DFT results

According to r2SCAN+rVV10, initially bare rutile SnO2(110), after adsorbing 3.1 HF per nm² (1.29 nm² cell) (remark: from a provisional projection; sensitive to the slab's thickness) has a H-O ICOHP (avg.), added H attached to 1 O of -9.15 eV and an avg. H-O bond order from ICOBI, added H on 1 O of 0.74.
According to r2SCAN+rVV10, 7.5 HBr nm⁻² on initially bare hexagonal La$_2$O$_3$(0001) (1.20 nm² surface cell) (remark: a rebuilt layer, which a real surface needn't reach; from a provisional projection) has a H-O ICOHP (avg.), added H attached to 1 O of -9.41 eV and an avg. H-O bond order from ICOBI, added H on 1 O of 0.76.
At the r2SCAN+rVV10 level, reconstructed hydroxylated tetragonal SrTiO$_3$(001) with SrO termination, μ2-OH bridging two Sr plus lattice OH, after adsorption of 0.8 HCl/nm² (1.21 nm² surface cell) (remark: a rebuilt layer, which a real surface needn't reach; from a provisional projection) shows a H-O ICOHP (avg.), added H attached to 1 O of -8.75 eV and an avg. H-O bond order from ICOBI, added H on 1 O of 0.68.
According to r2SCAN+rVV10, HCl-exposed hydroxylated m-ZrO$_2$(001) (starting surface 7.5 bridging OH/nm², HCl uptake 5.6 per nm²) (1.07 nm² surface cell) (remark: a rebuilt layer, which a real surface needn't reach; from a provisional projection) has a H-O ICOHP (avg.), added H attached to 1 O of -8.57 eV and an avg. H-O bond order from ICOBI, added H on 1 O of 0.68.